Calculated properties

- Sr2Pd5Cu2Bi (space group P4/mbm, no. 127): r²SCAN volume-normalized absorption cross section of a small nanosphere in water (400–700 nm) 15 μm²/μm³, volume-normalized absorption cross section of a small nanosphere in water (700–1350 nm) 4.3 μm²/μm³
- Hf3Ge2 (space group P4/mbm, no. 127): r²SCAN volume-normalized absorption cross section of a small nanosphere in water (400–700 nm) 13 μm²/μm³, volume-normalized absorption cross section of a small nanosphere in water (700–1350 nm) 6.2 μm²/μm³
- LaYMgZn (space group F-43m, no. 216): r²SCAN volume-normalized absorption cross section of a small nanosphere in water (400–700 nm) 17 μm²/μm³, volume-normalized absorption cross section of a small nanosphere in water (700–1350 nm) 6.2 μm²/μm³
- Ca2RhPd3Sn4 (space group P-4m2, no. 115): r²SCAN volume-normalized absorption cross section of a small nanosphere in water (400–700 nm) 31 μm²/μm³, volume-normalized absorption cross section of a small nanosphere in water (700–1350 nm) 4.5 μm²/μm³
- Ti6IrTe2 (space group P-62m): r²SCAN volume-normalized absorption cross section of a small nanosphere in water (400–700 nm) 13 μm²/μm³, volume-normalized absorption cross section of a small nanosphere in water (700–1350 nm) 4.0 μm²/μm³
- ZrRuSn (space group P4/nmm): r²SCAN volume-normalized absorption cross section of a small nanosphere in water (400–700 nm) 9.3 μm²/μm³, volume-normalized absorption cross section of a small nanosphere in water (700–1350 nm) 5.9 μm²/μm³
- Zr2Al3 (space group P4/m): r²SCAN volume-normalized absorption cross section of a small nanosphere in water (400–700 nm) 14 μm²/μm³, volume-normalized absorption cross section of a small nanosphere in water (700–1350 nm) 5.2 μm²/μm³
- Mg3AgAu (space group Pm-3m, no. 221): r²SCAN volume-normalized absorption cross section of a small nanosphere in water (400–700 nm) 18 μm²/μm³, volume-normalized absorption cross section of a small nanosphere in water (700–1350 nm) 2.2 μm²/μm³
- TaIr2Cu (space group I4/mmm, no. 139): r²SCAN volume-normalized absorption cross section of a small nanosphere in water (400–700 nm) 10 μm²/μm³, volume-normalized absorption cross section of a small nanosphere in water (700–1350 nm) 4.6 μm²/μm³
- RuZn (space group P4/nmm, no. 129): r²SCAN volume-normalized absorption cross section of a small nanosphere in water (400–700 nm) 5.8 μm²/μm³, volume-normalized absorption cross section of a small nanosphere in water (700–1350 nm) 1.9 μm²/μm³
- ScRu4Ge3 (space group I4/mmm, no. 139): r²SCAN volume-normalized absorption cross section of a small nanosphere in water (400–700 nm) 8.9 μm²/μm³, volume-normalized absorption cross section of a small nanosphere in water (700–1350 nm) 5.6 μm²/μm³
- Tm3Cu4Si4 (space group Immm, no. 71): r²SCAN volume-normalized absorption cross section of a small nanosphere in water (400–700 nm) 12 μm²/μm³, volume-normalized absorption cross section of a small nanosphere in water (700–1350 nm) 5.1 μm²/μm³
- PdIn2Sn2 (space group I41/amd, no. 141): r²SCAN volume-normalized absorption cross section of a small nanosphere in water (400–700 nm) 9.6 μm²/μm³, volume-normalized absorption cross section of a small nanosphere in water (700–1350 nm) 2.6 μm²/μm³
- SrYbZn2O2S2 (space group P3m1, no. 156): r²SCAN volume-normalized absorption cross section of a small nanosphere in water (400–700 nm) 4.7 μm²/μm³, volume-normalized absorption cross section of a small nanosphere in water (700–1350 nm) 3.0 μm²/μm³
- CaMg9Zn2 (space group I41/amd): r²SCAN volume-normalized absorption cross section of a small nanosphere in water (400–700 nm) 8.8 μm²/μm³, volume-normalized absorption cross section of a small nanosphere in water (700–1350 nm) 2.1 μm²/μm³
- CeMnH5 (space group Cmcm, no. 63): r²SCAN volume-normalized absorption cross section of a small nanosphere in water (400–700 nm) 9.8 μm²/μm³, volume-normalized absorption cross section of a small nanosphere in water (700–1350 nm) 9.5 μm²/μm³